First-principles data

Task: estimate the r²SCAN+rVV10 result for BaCd2I6 (Pmmn).
Answer: enthalpy of formation -1.10 eV per atom

Q: What does DFT-PBEsol give for Co2ScGe2 (I4/mmm, No. 139)?
A: The enthalpy of formation is -0.59 eV per atom.

Task: estimate the DFT-r2SCAN result for NaInSe2 (R-3m).
Answer: enthalpy of formation -1.01 eV per atom

Q: What does DFT-HSE06 give for CaLiAs (Pnma, No. 62)?
A: The enthalpy of formation is -1.17 eV per atom.

Task: estimate the DFT-r2SCAN result for KC3 (P-3m1).
Answer: enthalpy of formation -0.04 eV per atom

Task: estimate the r²SCAN+rVV10 result for PoTe (P4/mmm, No. 123).
Answer: enthalpy of formation 0.04 eV per atom

Task: estimate the DFT-PBEsol result for Nb2BAs (P63/mmc).
Answer: enthalpy of formation -0.76 eV per atom

Q: What does DFT-r2SCAN give for NbTaO5 (I4/mmm, No. 139)?
A: The enthalpy of formation is -2.96 eV per atom.